Computed values

Crystal, Symmetry, Functional, Remark, Result
Ca2 In9 Mg1, No. 123, r2SCAN meta-GGA, -, volume 25.2 Å³ per atom
C12H15NOS, No. 2, HSE06 hybrid DFT, -, computed band gap 3.27 eV
Au1 In3 Mg3 Rh2, No. 189, r2SCAN meta-GGA, -, interband ε2 (3 eV) 17; interband ε2 (5 eV) 7.2
Cl4 Cu1 Sc1, No. 15, r2SCAN meta-GGA, -, r2SCAN gap without the coupling 1.84 eV
Ag1 K2 P1 Se4, No. 70, r²SCAN+rVV10, -, energy above hull 22 meV/atom; cohesive energy 3.16 eV/atom; density 3.86 g/cm³
Al15 Hf1 Tb4, No. 166, r2SCAN meta-GGA, "metallic, and in good metals electrons carry most of the heat", bulk over shear modulus 1.29; longitudinal sound speed 5.70 km/s; transverse sound speed 3.52 km/s; mean sound speed 3.88 km/s; Debye temperature 436 K; minimum lattice thermal conductivity 1.0 W/(m K)
olivine-type NaLuSiO4, -, r²SCAN shifted to the HSE06 gap, -, refractive index at 589 nm (along a) 1.71; refractive index at 589 nm (along b) 1.70; refractive index at 589 nm (along c) 1.68
Mg2 Sc5, No. 139, r2SCAN meta-GGA, -, shear modulus 34.8 GPa; Young's modulus 85.1 GPa; Poisson ratio 0.22; density 2.66 g/cm³; hydrostatic bulk modulus 51.2 GPa; universal anisotropy index 1.6